Compound	Symmetry	Case	Theory	Remark	Result	observed
Th₃IrH₄O₄(211) surface	Amm2	-	r2SCAN+rVV10	-	surface energy 1.19 J/m2	-
Li2AsF	Cmcm	no spin	r2SCAN+rVV10	-	calculated band gap 0.69 eV	-
Rb2Cu3SbF11	Cm	-	r2SCAN+U	-	net magnetic moment 0.00 μB/atom	-
ordered CaFeAs₁.₅P₀.₅	Pm	-	r2SCAN	-	shear modulus 44 GPa; Young's modulus 107 GPa	-
NbV₃Cr₄Al₄(0001) surface	P-3m1	-	r2SCAN	-	surface energy 2.16 J/m2	-
CsK₂Si₂NH₄F₂₀	P2₁	-	HSE06	-	calculated band gap 6.63 eV	-
BiHg3Se4Br	P63mc	(0001) surface, another cut	r2SCAN+rVV10	may be polar	surface energy 0.33 J/m2	-
CmPS3	P21/c	-	r2SCAN+rVV10	-	density 6.06 g/cm³; cohesive energy 4.65 eV/atom	-
Ba₃Nb₁₆O₂₃	Cmmm	-	r2SCAN	-	shear modulus 108 GPa; Young's modulus 273 GPa	-
Sc2HPO	P3m1	-	r2SCAN+D4	-	volume 13.3 Å³/atom	-
MnFe₂B(001) surface	Pnma	-	PBEsol	-	surface energy 3.38 J/m2	-
WNi₃P₄	P-6m2	-	r2SCAN+rVV10	-	density 7.86 g/cm³; energy above competing phases 44 meV/atom; cohesive energy 5.13 eV/atom; states at Fermi level 0.31 per eV per atom	-
GeTeS₄	P1	-	r2SCAN+rVV10	-	volume 28.5 Å³/atom	-
Mo₂PN₄	R-3m	-	r2SCAN+rVV10	-	formation energy -0.64 eV/atom	-
Zn₂GaO₃(NO₃)	P-62m	-	r2SCAN+rVV10	-	density 3.43 g/cm³; energy above competing phases 353 meV/atom; cohesive energy 3.82 eV/atom	-
CoMoF₇	Imma	-	r2SCAN+U+rVV10	-	largest atomic moment 2.58 μB; magnetisation 0.00 T; lead of parallel spins over the best other order -10 meV per magnetic atom	-
LuScAl₂O₆	Pmc2₁	-	r2SCAN	-	electronic permittivity by r2SCAN 3.98	-
CrHfO₅	P-1	-	r2SCAN+rVV10	-	formation energy -2.64 eV/atom	-
Mg2Ta2O5	C2/m	-	r2SCAN	-	calculated least direct gap 2.05 eV	-
ordered In₀.₃₇₅Al₀.₆₂₅As	P-4	-	HSE06 with spin-orbit coupling	-	calculated band gap 1.76 eV	-
FeF3	P21/m	-	r2SCAN+U	-	largest atomic moment 4.09 μB; magnetisation 0.00 T; lead of parallel spins over the best other order -120 meV per magnetic atom	FeF3 (R-3c): saturation magnetisation 0.004 T (300 K, weak ferromagnetic moment); FeF3 (pyrochlore, Fd-3m): ordered moment 3.32 μB (for Fe, neutron diffraction)
BiPa₂S₆	P-1	-	HSE06 with spin-orbit coupling	-	calculated band gap 0.79 eV	-
SnPO₃Cl₃	C2/m	-	r2SCAN	-	mass that the first step gives off as O2 2.6 %	-
MnMo2O4	Ima2	-	HSE06	-	largest atomic moment 4.04 μB; magnetisation 0.00 T; lead of parallel spins over the best other order -8 meV per magnetic atom	-